Simulation summary

Q: What does OFR2 give for a neutral vanadium vacancy defect in Ag$_{2}$KO$_{4}$V (space group I$\bar{4}$2m, No. 121) (32-atom simulation cell) (remark: doubtful: the moment doesn't fit the electron count, so bands are partly filled on this k-mesh)?
A: The total spin magnetic moment of the cell is 3.314 μ_B and the largest local magnetic moment (spin contribution) is 0.530 μ_B.

Q: What does r2SCAN give for Co substituting for Al in AgAlO2 (space group Pna21) (1 in 8)?
A: The total spin magnetic moment of the cell is 4 μ_B and the largest local magnetic moment (spin contribution) is 2.880 μ_B.

Q: What does r2SCAN give for a neutral Mg vacancy defect in Ba$_{2}$MgO$_{6}$Se (space group Fm$\bar{3}$m, No. 225) (40-atom simulation cell) (remark: doubtful: the moment doesn't fit the electron count, so bands are partly filled on this k-mesh)?
A: The total spin magnetic moment of the cell is 1.423 μ_B and the largest local magnetic moment (spin contribution) is 0.094 μ_B.

Q: What does PBEsol give for a neutral Cd vacancy defect (next to 1 S and 3 Se) in ordered CdS$_{0.2}$Se$_{0.8}$ (space group I$\bar{4}$, No. 82) (30-atom simulation cell) (remark: doubtful)?
A: The total spin magnetic moment of the cell is 0.309 μ_B and the largest local magnetic moment (spin contribution) is 0.032 μ_B.